Formula, Symmetry, Theory, Calculated optical gap by G0W0 and the Bethe-Salpeter equation [eV], Energy of the lowest direct exciton by G0W0 and the Bethe-Salpeter equation [eV], Calculated binding energy of the exciton that the optical gap counts [eV]
K4BeP2 (potassium beryllium phosphide), R-3m, G0W0 with the Bethe-Salpeter equation (from r2SCAN), 2.17, 2.19, 0.33